DFT results

Within PET-MAD, on structures that it relaxed and DFT didn't, the (10-10) surface of Li4CaZn in P-6m2 (remark: on the LiCa side of (10−10), with the saddle 0.84 eV below the gas) is found to have an energy barrier for dissociating gaseous N2 on the surface from a machine learning force field (MLFF), with structures optimised by the same model of 0.00 eV.